In5S8 (I-4m2, tetragonal), neutral V_S center (4-fold site), S-rich limit, 26-atom supercell; PBEsol; defect formation energy: -0.90 eV
AlGa3N2P2 (P1, triclinic), neutral Ga_P center (site 2 of 4), pure-element reservoirs, 32-atom supercell; r²SCAN; defect formation energy: 3.04 eV
Co5Ru3 (Cmm2, orthorhombic), neutral V_Co center (next to 6 Co and 6 Ru), Ru-rich limit, 32-atom supercell; MACE-MPA-0 (machine-learned potential); defect formation energy: 2.02 eV
ordered GaAs0.8Sb0.2 (I-4, tetragonal), neutral As_i center, pure-element reservoirs, 40-atom supercell; HSE06 (remark: doubtful: it includes the strain energy of another functional's geometry); defect formation energy: 3.50 eV
Sr2Au (Pnnm), neutral Sr vacancy, 24-atom cell, Au-rich; PBEsol; defect formation energy: 1.19 eV
MgZn7S4Se4 (P1), neutral Zn vacancy (site 4 of 7), 32-atom cell, from the pure elements; LDA (remark: doubtful: it includes the strain energy of another functional's geometry); defect formation energy: 3.59 eV
PtCo5Mn6 (Immm, orthorhombic), neutral V_Mn center (next to 7 Co, 6 Mn and 1 Pt), pure-element reservoirs, 24-atom supercell; HSE06 (remark: doubtful: it includes the strain energy of another functional's geometry); defect formation energy: 0.15 eV
HfZrNb2N4 (P3m1), neutral Nb-on-Zr antisite, 32-atom cell, from the pure elements; PBEsol; defect formation energy: 1.08 eV
TlNa2PS4 (I-42m, tetragonal), neutral V_Na center, pure-element reservoirs, 32-atom supercell; HSE06 (remark: doubtful: it includes the strain energy of another functional's geometry); defect formation energy: 3.51 eV
Ga4AgAu3Ba2 (P-4m2, tetragonal), neutral Ga_Au center (5-fold site), pure-element reservoirs, 30-atom supercell; r2SCAN+SOC (remark: doubtful: it includes the strain energy of another functional's geometry); defect formation energy: 0.38 eV
InYI6, neutral Y_In center in a sheet, pure-element reservoirs, 32-atom supercell; SevenNet-l3i5 (machine-learned potential); defect formation energy: -3.81 eV
Hf5ScN6 (C2/m, monoclinic), neutral V_N center (site 2 of 2), pure-element reservoirs, 36-atom supercell; PBEsol (remark: doubtful); defect formation energy: 3.55 eV
Sc2AsSe (P4/mmm), neutral As-on-Se antisite, 32-atom cell, from the pure elements; HSE06 (remark: doubtful: it includes the strain energy of another functional's geometry); defect formation energy: 0.25 eV
TiZrGe4O12 (C2, monoclinic), neutral Li_i center, pure-element reservoirs, 36-atom supercell; r2SCAN+D3(BJ); defect formation energy: -1.82 eV
Zr3Ge (P1, triclinic), neutral Zr_i center, Zr-rich limit, 32-atom supercell; AM05 (remark: doubtful: it includes the strain energy of another functional's geometry); defect formation energy: 2.81 eV
TaMo3S7Te (P3m1), neutral Ta interstitial, 36-atom cell, from the pure elements; optB88-vdW (remark: doubtful: it includes the strain energy of another functional's geometry); defect formation energy: 1.97 eV